Calculated properties

* YB4 (space group P4/mbm), (100) surface, 10.5 Å film: DFT (LDA) mean distance to the nearest neighbour 1.852 Å, distance between the film's outermost nuclei 9.499 Å, shortest distance between two atoms 1.605 Å